DFT results

Crystal & System & Theory & Remark & Core-level Al 2p3/2 binding energy (from the vacuum level of the adsorbate-free surface, calibrated to one measured line) [eV] \\
\hline
pristine α-Al$_2$O$_3$(0001) & surface Al atom (bonded to 3 O, and to C of the adsorbate; 0.6 Å above the adsorbate-free surface's top heavy atom) beside reacted GaEt3 (split into C4H10Ga (on Al and O) and C2H5 (on Al)), coverage 0.73 × 10¹⁴ cm⁻² & HSE06 ΔSCF on r2SCAN+rVV10 geometries & its lab check passed, but had no case like this; its calibration, in a metal, may not carry over; other products may be lower & 77.56 \\